| Formula | Functional | Remark | Solute segregation energy from the preferred site in bulk molybdenum (negative for binding) [eV] |
|---|---|---|---|
| C diffusion along the Σ7 (321)[-111] symmetric tilt grain boundary in bcc Mo | PBEsol | the same calculation in r2SCAN missed its lab check | -1.84 |